Computed values

crystal; space group; system; method; remark; work function Φ [eV]
Mo₃Ta₃C₄(110) surface; P4mm; 8.8-Å-thick slab; r2SCAN; -; 3.9
FeCaC(101) surface; P4/nmm; 12.6-Å-thick slab; PBEsol; -; 3.8
NaSO₂(001) surface; P2/c; 14.4-Å-thick slab; r2SCAN; -; 4.1
MoW₂(001) surface; Cmcm; 11.1-Å-thick slab; PBEsol; -; 4.8
SnPd₄Mg₅(110) surface; P4/mmm; 8.8-Å-thick slab; r2SCAN; -; 4.0
HfCoAl2; Cmcm; (001) surface, 13.2 Å film; LDA; -; 4.2
NbRb₂Cl₆(111) surface; Fm-3m; 5.7-Å-thick slab; WC; doubtful; 3.9
SnCd₄S₄Se(11-20) surface; R3m; 5.8-Å-thick slab; LDA; doubtful: the cell's symmetry or starting geometry may have kept it from a lower structure; 4.9
V2MnPd8; -; (100) film, about 13 Å thick (on the ordered crystal's own axes); PBEsol; doubtful; 4.2
CePt; Cmcm; (110) surface, 3.6 Å film; r2SCAN; -; 2.2
Al₃Ni₂CoZr₃(10-10) surface; P-62m; 5.9-Å-thick slab; r²SCAN+rVV10; -; 3.6
CuRbFCl₂(100) surface; I4/mcm; 3.6-Å-thick slab; r2SCAN; -; 6.1
RhLaBa₂(100) surface; P4/nmm; 8.2-Å-thick slab; r²SCAN+rVV10; -; 2.4
Y6Rh5Cu; Cmmm; (010) surface, 14.3 Å film; HSE06; -; 3.4
Fe3Al2Si; P63/mmc; (10-10) surface, 12.4 Å film; HSE06; -; 4.4
Mo2RuNi; -; (100) film, about 8 Å thick ({110} on the underlying tetragonal axes), with Pt for the outermost Ni; BEEF-vdW; -; 4.8
Co₂La₆N(010) surface; C2/m; 3.8-Å-thick slab; r2SCAN; -; 2.3
AlLa₂Mg(110) surface; P4/mmm; 8.0-Å-thick slab; LDA; doubtful: the cells may differ in a second way, such as a distortion that only some of them made, so their differences needn't come from the stated change; 3.4
Al₂Nb₂Ti₃(0001) surface; R-3m; 20.0-Å-thick slab; LDA; -; 3.5
ZnAuMgBa(11-20) surface; R3m; 9.4-Å-thick slab; HSE12s+SOC; -; 3.1
AgFeZr₄(110) surface; P4/mcc; 9.2-Å-thick slab; r2SCAN; -; 3.2
SnAl₂Sr₃Ge(100) surface; Imm2; 10.8-Å-thick slab; HSE06; -; 3.5
Ni₂PdCo(110) surface; P4/mmm; 7.3-Å-thick slab; PBEsol; -; 5.0
SnPtY(10-10) surface; P-62m; 12.9-Å-thick slab; HSE06; -; 3.2
Al₂Ni₂PtRu(110) surface; P4mm; 5.9-Å-thick slab; r2SCAN; -; 5.0
Sn₂Ni₃Sb(110) surface; Cmcm; 5.9-Å-thick slab; LDA; -; 4.6
Zn₂NiFe(110) surface; P4/mmm; 7.4-Å-thick slab; LDA; -; 4.2
Au₂Sr₂PAs(11-20) surface; P-6m2; 6.6-Å-thick slab; PBEsol; doubtful; 3.9
SnGeSe₂; -; As substituting for Se (next to 2 Ge and 1 Sn) in a sheet, 1 in every 16 substituted; r2SCAN; doubtful: it relaxed to a cell whose proportions differ from the given one's by over 8%; 4.7
Al₄GaFe₇(10-10) surface; P-3m1; 3.5-Å-thick slab; HSE06; -; 4.2
ScAu3; Pmmn; (001) surface, 10.0 Å film; r2SCAN; -; 4.4
Al₂IrLa(001) surface; Cmcm; 14.6-Å-thick slab; PBEsol; -; 3.8